{"formula": "InGaZnO4 (amorphous, quench rate = 3 K/ps)", "case": "O atom (bonded to 2 In and 2 Ga; 3.16 Å from the defect) at an O vacancy holding one H (charge -1; as H on metal; the missing O was bonded to 1 In, 1 Ga and 2 Zn; nearest metals Zn at 1.6 Å, Zn at 1.9 Å, Ga at 2.2 Å, In at 2.6 Å and Ga at 3.0 Å)", "xc": "HSE06 on r2SCAN geometries", "remark": "such values missed their lab check; a learned potential made the glass; metals trap two of the electrons, and in HSE06 such forms are almost never as stable as charge +1", "nuclear quadrupole coupling constant C_Q of ¹⁷O [MHz]": -2.88}
{"formula": "amorphous InGaO_x (In/Ga = 2/1)", "case": "O atom (bonded to 1 In and 2 Ga at 1.92 to 2.13 Å), defect-free quenched configuration #2", "xc": "HSE06 on r2SCAN geometries", "remark": "such values missed their lab check; a learned potential made the glass", "nuclear quadrupole coupling constant C_Q of ¹⁷O [MHz]": -3.58}
{"formula": "amorphous indium gallium zinc oxide with an atomic ratio of In:Ga:Zn = 1:3:2", "case": "O atom (bonded to 1 In, 1 Ga and 1 Zn; 2.49 Å from the defect) at an O vacancy holding one H (charge +1; as H on metal; the missing O was bonded to 1 In, 1 Ga and 2 Zn; nearest metals Ga at 1.8 Å, Zn at 1.9 Å, In at 2.4 Å, Zn at 2.6 Å and Ga at 3.6 Å)", "xc": "HSE06 on r2SCAN geometries", "remark": "such values missed their lab check; a learned potential made the glass", "nuclear quadrupole coupling constant C_Q of ¹⁷O [MHz]": 4.66}
{"formula": "amorphous indium gallium zinc oxide with an atomic ratio of In:Ga:Zn = 1:2:1", "case": "O atom (bonded to 3 Ga; 2.96 Å from the defect) at interstitial H (charge -1; as a hydroxyl; nearest metals Ga at 2.4 Å, In at 2.5 Å, Ga at 3.0 Å, In at 3.3 Å and Ga at 3.3 Å)", "xc": "r²SCAN", "remark": "such values missed their lab check; a learned potential made the glass; metals trap two of the electrons, and in HSE06 such forms are almost never as stable as charge +1; includes a lasting rearrangement of the glass", "nuclear quadrupole coupling constant C_Q of ¹⁷O [MHz]": 5.67, "asymmetry parameter η of the electric field gradient tensor": 0.29}
{"formula": "amorphous In-Ga-Zn oxide (In:Ga:Zn = 1:1:4)", "case": "O atom (bonded to 1 Ga and 2 Zn; 2.94 Å from the defect) at an O vacancy (charge 0; the missing O was bonded to 2 Ga and 1 Zn; nearest metals Ga at 1.4 Å, Ga at 1.6 Å, Zn at 1.7 Å, Ga at 3.1 Å and Ga at 3.5 Å)", "xc": "HSE06 on r2SCAN geometries", "remark": "such values missed their lab check; a learned potential made the glass; the sign means little, as η is near 1", "nuclear quadrupole coupling constant C_Q of ¹⁷O [MHz]": -4.01}
{"formula": "amorphous indium gallium zinc oxide with an atomic ratio of In:Ga:Zn = 4:1:1", "case": "O atom (bonded to 1 In and 2 Ga at 1.85 to 2.13 Å), defect-free quenched configuration #1", "xc": "r2SCAN with semicore states", "remark": "such values missed their lab check; a learned potential made the glass", "nuclear quadrupole coupling constant C_Q of ¹⁷O [MHz]": 5.36}
{"formula": "amorphous indium gallium zinc oxide with an atomic ratio of In:Ga:Zn = 5:1:3", "case": "O atom (bonded to 4 In; to 3 In without the defect; 3.93 Å from the defect) at an O vacancy holding one H (charge +1; as H on metal; the missing O was bonded to 3 In and 1 Zn; nearest metals In at 2.0 Å, In at 2.2 Å, Zn at 2.2 Å, In at 2.7 Å and In at 3.5 Å)", "xc": "HSE06 on r2SCAN geometries", "remark": "such values missed their lab check; a learned potential made the glass", "nuclear quadrupole coupling constant C_Q of ¹⁷O [MHz]": 3.77}
{"formula": "amorphous InZnO_x (In/Zn = 5/1)", "case": "O atom (bonded to 3 In at 2.09 to 2.16 Å), defect-free quenched configuration #2", "xc": "r2SCAN with semicore states", "remark": "such values missed their lab check; a learned potential made the glass", "nuclear quadrupole coupling constant C_Q of ¹⁷O [MHz]": -1.86}